Calculated properties

Compound & Symmetry & Functional & ΔEf [eV/atom] \\
\hline
CsLu9In8Se18 & C2/m & r2SCAN & -1.49 \\